First-principles data

Calculations on the gas-phase reaction SeH(SH) → Se + H2S with ωB97M-V//PBE0-D3(BJ) (remark: not checked against measurements; the saddle lies below the separated products; the products need a change of spin) yield a one-step enthalpy of the transition state relative to the reactants at 298 K of 161.7 kJ/mol, a Gibbs free energy of activation at 298 K and 1 bar (one step) of 163 kJ/mol, a Gibbs free energy of activation at 500 K and 1 bar (one step) of 163 kJ/mol and a Gibbs free energy of activation at 700 K and 1 bar (one step) of 165 kJ/mol. With ωB97M-V//PBE0-D3(BJ), we obtain for the gas-phase reaction P(OEt)3 + H2O → P(OH)(OEt)2 + EtOH (remark: not checked against measurements; the barrier from the reactants' complex may be much higher) a one-step enthalpic barrier at 298 K, measured from the isolated reactants of 152.5 kJ/mol, an activation Gibbs energy ΔG‡ at 298 K and 1 bar for a single step, with separated reactants as the zero of energy of 201 kJ/mol, an activation Gibbs energy ΔG‡ at 500 K and 1 bar for a single step, with separated reactants as the zero of energy of 234 kJ/mol and an activation Gibbs energy ΔG‡ at 700 K and 1 bar for a single step, with separated reactants as the zero of energy of 266 kJ/mol. With ωB97M-V//PBE0-D3(BJ), we obtain for the gas-phase reaction SiH2Me2 + HF → SiHMe2F + H2 (remark: not checked against measurements; the barrier from the reactants' complex may be much higher) a one-step enthalpic barrier at 298 K, measured from the isolated reactants of 112.2 kJ/mol, an activation Gibbs energy ΔG‡ at 298 K and 1 bar for a single step, with separated reactants as the zero of energy of 152 kJ/mol, an activation Gibbs energy ΔG‡ at 500 K and 1 bar for a single step, with separated reactants as the zero of energy of 179 kJ/mol and an activation Gibbs energy ΔG‡ at 700 K and 1 bar for a single step, with separated reactants as the zero of energy of 207 kJ/mol. Calculations on the gas-phase reaction Be(NEt2)2 → Be(NHEt)(NEt2) + C2H4 with ωB97M-V//PBE0-D3(BJ) (remark: not checked against measurements) yield a one-step enthalpy of the transition state relative to the reactants at 298 K of 286.8 kJ/mol, a Gibbs free energy of activation at 298 K and 1 bar (one step) of 286 kJ/mol, a Gibbs free energy of activation at 500 K and 1 bar (one step) of 285 kJ/mol and a Gibbs free energy of activation at 700 K and 1 bar (one step) of 285 kJ/mol. Calculations on Ta((CH₃)₃CN)(N(CH₃)₂)3 + N₂H₄ → Ta((CH₃)₃CNH)(N(CH₃)₂)3(NH₂NH) (addition, gas phase) with PBE0-D3(BJ)//ωB97X-D3(BJ) (remark: not checked against measurements) yield a singlet TS enthalpy relative to isolated reactants (T = 298 K) of 44.6 kJ/mol. With PBE0-D3(BJ)//ωB97X-D3(BJ), we obtain for the gas-phase protolysis SiH(CH3)3 + CH3OH → Si(CH3)3(OCH3) + H2 (remark: the same calculation in ωB97M-V missed its lab check on activation energies) a singlet TS enthalpy relative to isolated reactants (T = 298 K) of 132.9 kJ/mol. Calculations on the gas-phase reaction P(NiPr2)3 → P(NHiPr)(NiPr2)2 + propene with ωB97M-V//PBE0-D3(BJ) (remark: not checked against measurements) yield a one-step enthalpy of the transition state relative to the reactants at 298 K of 271.1 kJ/mol, a Gibbs free energy of activation at 298 K and 1 bar (one step) of 270 kJ/mol, a Gibbs free energy of activation at 500 K and 1 bar (one step) of 269 kJ/mol and a Gibbs free energy of activation at 700 K and 1 bar (one step) of 268 kJ/mol. Calculations on the gas-phase reaction MoF6 + NH3 → MoF5(NH2) + HF with CCSD(T)//PBE0-D3(BJ) (remark: not checked against measurements; the barrier from the reactants' complex may be much higher) yield a one-step enthalpic barrier at 298 K, measured from the isolated reactants of 65.7 kJ/mol. With ωB97M(2)//PBE0-D3(BJ), we obtain for the gas-phase reaction SiCl3CH3 → SiCl2CH2 + HCl (remark: the same calculation in ωB97M-V missed its lab check on main-group barriers) an Eyring activation enthalpy at 298 K (single step) of 347.3 kJ/mol. Calculations on the gas-phase reaction BiH2(NEt2) → BiH3 + EtN=CHMe with ωB97M(2)//PBE0-D3(BJ) (remark: not checked against measurements) yield a one-step enthalpy of the transition state relative to the reactants at 298 K of 250.1 kJ/mol. With ωB97M-V, we obtain for the gas-phase reaction BH3 → BH + H2 (remark: not checked against measurements) a one-step enthalpy of the transition state relative to the reactants at 298 K of 354.2 kJ/mol, a Gibbs free energy of activation at 298 K and 1 bar (one step) of 347 kJ/mol, a Gibbs free energy of activation at 500 K and 1 bar (one step) of 342 kJ/mol, a Gibbs free energy of activation at 700 K and 1 bar (one step) of 337 kJ/mol and a ΔS‡ (298 K, 1 bar), one step of 23 J/(mol K). With r2SCAN-D4//ωB97X-D3(BJ), we obtain for the gas-phase protolysis AlH(CH3)2 + CH3OH → Al(CH3O)(CH3)2 + H2 (remark: the same calculation in ωB97M-V missed its lab check on activation energies) a singlet TS enthalpy relative to isolated reactants (T = 298 K) of -55.4 kJ/mol. With ωB97M-V//PBE0-D3(BJ), we obtain for the gas-phase reaction BiH2(OtBu) → BiH + tBuOH (remark: not checked against measurements; the products need a change of spin) a one-step enthalpy of the transition state relative to the reactants at 298 K of 150.0 kJ/mol, a Gibbs free energy of activation at 298 K and 1 bar (one step) of 150 kJ/mol, a Gibbs free energy of activation at 500 K and 1 bar (one step) of 151 kJ/mol and a Gibbs free energy of activation at 700 K and 1 bar (one step) of 151 kJ/mol. With PBE0-D3(BJ)//ωB97X-D3(BJ), we obtain for the gas-phase abstraction MoH2Cp2 + O → MoHCp2 + OH (remark: the same calculation in ωB97M-V missed its lab check on activation energies) a ΔH‡ (298 K, triplet path, vs. separated reactants) of -125.5 kJ/mol. With ωB97M-V//ωB97X-D3(BJ), we obtain for the formation of ZnCl and SiCl₄ from ZnCl₂ and SiCl₃ via gas-phase abstraction (remark: this method missed its lab check on activation energies) a 298 K activation enthalpy for the doublet channel measured from the separated-reactant asymptote of 13.8 kJ/mol. With r2SCAN-D4//PBE0-D3(BJ), we obtain for the gas-phase reaction SnMe4 + H2S → SnMe3(SH) + CH4 (remark: not checked against measurements; the barrier from the reactants' complex may be much higher) a one-step enthalpic barrier at 298 K, measured from the isolated reactants of 123.6 kJ/mol. With r2SCAN-D4//ωB97X-D3(BJ), we obtain for the gas-phase reaction Ru(dmbd)(CO)2 + Si(NH2)(OSiH3)3 → RuH(NHSi(OSiH3)3)(dmbd)(CO)2 (second reactant: a molecular model of an amino group on oxide; surface modeled: silicon oxynitride; dmbd: 2,3-dimethylbutadiene) (remark: not checked against measurements) a singlet TS enthalpy relative to isolated reactants (T = 298 K) of 53.8 kJ/mol. Calculations on the gas-phase reaction GaMe3 + NH3 → GaMe2(NH2) + CH4 with CCSD(T)//PBE0-D3(BJ) (remark: not checked against measurements; the barrier from the reactants' complex may be much higher) yield a one-step enthalpic barrier at 298 K, measured from the isolated reactants of 71.9 kJ/mol. Calculations on the gas-phase reaction Ta(iBu)F4 → TaHF4 + Me2C=CH2 with ωB97M(2)//PBE0-D3(BJ) (remark: not checked against measurements; the saddle lies below the separated products) yield a one-step enthalpy of the transition state relative to the reactants at 298 K of 112.0 kJ/mol. With RPBE//PBE0-D3(BJ), we obtain for the gas-phase reaction AlH2Cp → AlH + CpH (remark: the same calculation in ωB97M-V missed its lab check on main-group barriers; a bond opens before this saddle, over an unknown barrier) an Eyring activation enthalpy at 298 K (single step) of 184.3 kJ/mol. Calculations on the gas-phase reaction SiBr(CH3)3 → Si(CH2)(CH3)2 + HBr with rev-vdW-DF2//PBE0-D3(BJ) (remark: the same calculation in ωB97M-V missed its lab check on main-group barriers; the saddle lies below the separated products) yield an Eyring activation enthalpy at 298 K (single step) of 264.0 kJ/mol. Calculations on the gas-phase reaction Si(OtBu)4 + HF → SiF(OtBu)3 + tBuOH with r2SCAN-D4//PBE0-D3(BJ) (remark: not checked against measurements; the barrier from the reactants' complex may be much higher) yield a one-step enthalpic barrier at 298 K, measured from the isolated reactants of 66.5 kJ/mol. Calculations on the gas-phase protolysis WF6 + HI → WF5I + HF with PBE0-D3(BJ)//ωB97X-D3(BJ) (remark: the same calculation in ωB97M-V missed its lab check on activation energies; part of the path wasn't followed, so the barrier may be higher) yield a singlet TS enthalpy relative to isolated reactants (T = 298 K) of 115.4 kJ/mol. Calculations on the gas-phase ligand exchange SiH2Cl2 + SiH2Cl2 → SiHCl3 + SiH3Cl with CCSD(T)//ωB97X-D3(BJ) (remark: not checked against measurements) yield a singlet TS enthalpy relative to isolated reactants (T = 298 K) of 181.3 kJ/mol. Calculations on the gas-phase reaction Ba(dmap)2 + H2O → Ba(OH)(dmap) + Hdmap (dmap: 1-dimethylamino-2-propoxo) with ωB97M(2)//PBE0-D3(BJ) (remark: not checked against measurements; the saddle lies below the separated products; the reactants first form a complex; the barrier from the reactants' complex may be much higher) yield a one-step enthalpic barrier at 298 K, measured from the isolated reactants of -73.9 kJ/mol. With RPBE//PBE0-D3(BJ), we obtain for the gas-phase reaction RhO2 → Rh + O2 (remark: the same calculation in ωB97M-V missed its lab check on main-group barriers; the saddle lies below the separated products) an Eyring activation enthalpy at 298 K (single step) of 324.2 kJ/mol. Calculations on the gas-phase reaction SiEt4 → SiHEt3 + C2H4 with ωB97M(2)//PBE0-D3(BJ) (remark: not checked against measurements) yield a one-step enthalpy of the transition state relative to the reactants at 298 K of 365.2 kJ/mol. Calculations on the gas-phase reaction TiBr4 + HF → TiFBr3 + HBr with CCSD(T)//PBE0-D3(BJ) (remark: not checked against measurements; the barrier from the reactants' complex may be much higher) yield a one-step enthalpic barrier at 298 K, measured from the isolated reactants of 43.7 kJ/mol. Calculations on the gas-phase reaction Sn(nPr)4 → SnH(nPr)3 + propene with ωB97M(2)//PBE0-D3(BJ) (remark: not checked against measurements) yield a one-step enthalpy of the transition state relative to the reactants at 298 K of 305.7 kJ/mol. Calculations on the gas-phase protolysis MoH2Cp2 + HCOOH → MoH2(HCOO)Cp + CpH with ωB97M-V//ωB97X-D3(BJ) (remark: this method missed its lab check on activation energies) yield a ΔH‡ (298 K, triplet path, vs. separated reactants) of 193.4 kJ/mol. With ωB97M-V//PBE0-D3(BJ), we obtain for the gas-phase reaction Ni(acac)2 + H2 → NiH(acac) + Hacac (acac: acetylacetonato) (remark: not checked against measurements; the saddle lies below the separated products; spin-contaminated; a ground state's spin is unsure; the products need a change of spin; oxidative addition wasn't searched) a one-step enthalpic barrier at 298 K, measured from the isolated reactants of 131.1 kJ/mol, an activation Gibbs energy ΔG‡ at 298 K and 1 bar for a single step, with separated reactants as the zero of energy of 160 kJ/mol, an activation Gibbs energy ΔG‡ at 500 K and 1 bar for a single step, with separated reactants as the zero of energy of 181 kJ/mol and an activation Gibbs energy ΔG‡ at 700 K and 1 bar for a single step, with separated reactants as the zero of energy of 203 kJ/mol. With ωB97M(2)//PBE0-D3(BJ), we obtain for the gas-phase reaction In(NMe2)3 → InH(NMe2)2 + MeN=CH2 (remark: not checked against measurements) a one-step enthalpy of the transition state relative to the reactants at 298 K of 163.0 kJ/mol.